Computed values

AlF(ads) on Mo(110)
functional: r2SCAN+rVV10//rev-vdW-DF2
remark: the same calculation in rev-vdW-DF2 missed its lab check
adsorption energy, with more negative values meaning stronger binding: -3.03 eV
formation energy E$_{f}$ with respect to solid aluminum and gaseous HF and H$_{2}$: -2.57 eV

amorphous InGaZnO4 of low density (5.53 g/cm³), O atom (bonded to 1 In and 2 Ga; 2.65 Å from the defect) at an O vacancy holding one H (charge +1; as H on metal; the missing O was bonded to 2 In and 1 Ga; nearest metals Ga at 2.0 Å, In at 2.1 Å, In at 2.7 Å, Ga at 3.0 Å and Zn at 3.3 Å)
functional: HSE06 on r2SCAN geometries
remark: such values missed their lab check; a learned potential made the glass
oxygen-17 quadrupolar coupling C_Q: 5.81 MHz

hydroxylated α-Al$_{2}$O$_{3}$(0001) (15.3 bridging OH/nm²), S atom (bonded to O of the surface; accepting 2 H bonds from O) of adsorbed atomic S, surface coverage 0.73 nm⁻²
functional: r2SCAN ΔSCF on r2SCAN+rVV10 geometries
remark: not checked against measurements
initial-state S 2p3/2 chemical shift referenced to S bonded to 2 H atoms in the free H$_{2}$S molecule: -1.75 eV

fluorinated rutile SnO2(110), with 4.7 terminal F and 4.7 bridging F per nm², surface Sn atom (bonded to 4 O and 2 F; 2.1 Å below the surface's top heavy atom; one of 6 alike)
functional: HSE06 ΔSCF on r2SCAN+rVV10 geometries
remark: its lab check passed, but had no case like this
binding energy offset of the tin 3d5/2 photoemission peak from the substrate's own peak: 0.67 eV

gas-phase abstraction TiCpCl3 + SiH3 → TiCpCl2 + SiH3Cl
functional: ωB97M-V//ωB97X-D3(BJ)
remark: this method missed its lab check on transition metals' reaction enthalpies
Δ$_{r}$H(298 K): -136.2 kJ/mol
Gibbs free energy of the products relative to the reactants at 100 °C and 1 bar: -137.7 kJ/mol
Gibbs free energy of the products relative to the reactants at 200 °C and 1 bar: -137.7 kJ/mol
Gibbs free energy of the products relative to the reactants at 300 °C and 1 bar: -137.6 kJ/mol
Gibbs free energy of the products relative to the reactants at 400 °C and 1 bar: -137.4 kJ/mol

one N atom replacing one O atom in amorphous In-Ga-Zn oxide (In:Ga:Zn atomic ratio 3:1:1), at an O site with original In–O bond lengths of 2.06, 2.06 and 2.17 Å
functional: DD-PBE0
remark: a learned potential made the glass; not checked against measurements, and a related check on crystals missed; one site in one model
E$_{c}$ − ε(−/+): 0.86 eV
ε(−/+) − E$_{v}$: 2.14 eV

zinc blende SiC, Hf$_{\mathrm{Si}}$ defect
functional: r2SCAN with HSE06 band edges
only stable charge state q: 0.00 e

the gas-phase reaction Zn(C2H5)(acac) → ZnH(acac) + C2H4, acac: acetylacetonate
functional: ωB97M(2)//PBE0-D3(BJ)
remark: the same calculation in ωB97M-V missed its lab check on main-group barriers
enthalpy barrier at 298 K for one step: 199.2 kJ/mol